Calculated properties

According to r2SCAN, a substitutional aluminum impurity in hexagonal close-packed Ru (1 in 36) has a lattice parameter along the a axis of 2.703 angstrom, a unit cell dimension c of 4.273 angstrom, a mean dopant–neighbour distance over the 12 closest atoms of 2.701 angstrom and a relative change in volume per atom of 0.176 %.
At the r2SCAN level, a neutral molybdenum vacancy in V₆MoFe (space group Pm3̄) (32-atom cell, from the pure elements) shows an E_form of 2.63 eV.
According to r2SCAN, the (010) surface of Hf2ZrCoCu2Al3 (space group Amm2) (22.3 Å film) has a WF of 3.53 eV.
At the r2SCAN level, a neutral silicon vacancy (site 2 of 3) in La₂Pt₃AgSi₄ (space group P4̄m2) (40-atom cell) shows a mean outward relaxation of the nearest neighbours around the defect of 0.060 angstrom and a maximum host-atom displacement of 0.098 angstrom.